DFT results

At the r²SCAN level, a Ga atom (bonded to 4 O; 3.77 Å from the defect) at an O vacancy holding one H (charge -1; as H on metal; the missing O was bonded to 1 In, 1 Ga and 1 Zn; nearest metals Ga at 1.8 Å, Zn at 2.1 Å, In at 2.3 Å, Zn at 2.9 Å and Zn at 3.2 Å) in InGaZnO4 in a low-density amorphous state at 5.24 g/cm³ (remark: such values missed their lab check; a learned potential made the glass; it may ionize in a larger cell; metals trap two of the electrons, and in HSE06 such forms are almost never as stable as charge +1) shows a quadrupole coupling C_Q of ⁷¹Ga of 15.2 MHz and a field-gradient asymmetry η of 0.37.
At the r²SCAN level, a Ga atom (with a share of the trapped electrons; neighbours O at 1.88, 1.96, 1.97 and 2.18 Å; nearest metal Ga at 2.41 Å; 3.43 Å from the defect) at interstitial H (charge -1; as a hydroxyl; nearest metals Ga at 2.2 Å, Ga at 2.7 Å, Ga at 3.0 Å, Ga at 3.2 Å and Ga at 3.3 Å) in amorphous Ga2O3 (remark: such values missed their lab check; a learned potential made the glass; metals trap two of the electrons, and in HSE06 such forms are almost never as stable as charge +1; includes a lasting rearrangement of the glass) shows a quadrupole coupling C_Q of ⁷¹Ga of -26.4 MHz and a field-gradient asymmetry η of 0.40.